Simulation summary

* rhombohedral UCe$_{3}$O$_{8}$ [R$\bar{3}$m]: r2SCAN+U m(U) 0.88 Bohr magnetons
* orthorhombic SrBa$_{2}$Te$_{3}$ [Immm]: r2SCAN+rVV10 mean net atomic charge of Ba from Bader analysis 1.41 e, mean net atomic charge of Sr from Bader analysis 1.50 e, mean net atomic charge of Te from Bader analysis -1.44 e
* monoclinic Mo$_{2}$ZnBa$_{3}$O$_{9}$ [C2]: r2SCAN+U B/G 2.12, longitudinal sound velocity v$_{L}$ 5.82 km s⁻¹, shear-wave speed c$_{s}$ 3.13 km s⁻¹, Debye velocity 3.50 km s⁻¹, Debye temperature 437 K, minimum lattice thermal conductivity 1.2 W/mK
* orthorhombic AuPt$_{2}$Sr$_{3}$ [Cmmm]: r²SCAN DOS at the Fermi level (SOC included) 0.35 per eV per atom